First-principles data

crystal & symmetry & theory & result \\
\hline
Li2Cr(AsO4)(CO3) & P2_1/m, No. 11 & r2SCAN+U & magnetization M 0.0 μB/atom \\
Ba2ZnO2F2 & I4/mmm, No. 139 & DFT-r2SCAN & electron mass m* in the basal (ab) plane 0.35 m₀; electron effective mass along c 1.8 m₀ \\
ScCoGe & P-62m, No. 189 & DFT-r2SCAN & number of 3d electrons per scandium atom in filled states 1.9; occupied Sc 3d band center relative to the Fermi level -2.06 eV; number of 3d electrons per cobalt atom in filled states 7.8; occupied Co 3d band center relative to the Fermi level -2.15 eV; number of 4s electrons per germanium atom in filled states 1.4; occupied Ge 4s band center relative to the Fermi level -9.12 eV \\
Ag5BiS4 & Pmmn, No. 59 & r2SCAN shifted to the HSE06 gap & calculated optical absorption onset relative to Eg 0.56 eV; optical absorption edge at 10 μm⁻¹ (direct transitions only) 2.21 eV; coefficient of direct absorption for 589 nm light 8.8 per μm; ideal solar cell efficiency for a 0.5 μm thick absorber with direct absorption only 16.3 % \\
NaNiRuF6 & C2/m, No. 12 & r2SCAN+U & formation energy from the elements -2.2 eV/atom \\
Na2CoF4 & Pbam, No. 55 & r2SCAN+U & hole mass parallel to the c-axis 13 m₀ \\
CaLaMgAg & P4mm, No. 99 & DFT-r2SCAN & silver electric field gradient (Vzz) -2.23 ×10²¹ V/m²; asymmetry parameter η of the Ag EFG tensor 0.00 \\
AgNb2Te4 & Pm, No. 6 & r2SCAN+rVV10 & density of states at the Fermi level with spin-orbit coupling 0.42 per eV per atom \\